Calculations on the Cu_{Zn} defect in BeS₂Zn (I-42d, #122) (substitution level 1/8) with GGA-PBEsol (remark: doubtful: the moment doesn't fit the electron count, so bands are partly filled on this k-mesh) yield a net spin magnetisation per cell of 0.794 μ_B and a maximum atom-resolved spin moment of 0.269 μ_B.